Calculated properties

tetragonal Nb3B2 in P4/mbm, (101) face, film 5.8 angstroms in thickness | r²SCAN | average nearest-neighbor distance 2.151 Å | film thickness t from the outermost nuclear positions 5.037 Å | minimum nearest-neighbour distance 1.770 Å
rhombohedral K4NaAt5 in R-3m, (11-20) face, film 5.0 angstroms in thickness | HSE | average nearest-neighbor distance 3.378 Å | film thickness t from the outermost nuclear positions 2.768 Å | minimum nearest-neighbour distance 3.133 Å
tetragonal SrPd4Si2 in P42/mnm, (001) face, film 3.8 angstroms in thickness | r²SCAN | average nearest-neighbor distance 2.428 Å | film thickness t from the outermost nuclear positions 2.743 Å | minimum nearest-neighbour distance 2.301 Å
hexagonal ZrTa2 in P63/mmc, (10-10) face, film 4.8 angstroms in thickness | r²SCAN | average nearest-neighbor distance 2.784 Å | film thickness t from the outermost nuclear positions 3.054 Å | minimum nearest-neighbour distance 2.682 Å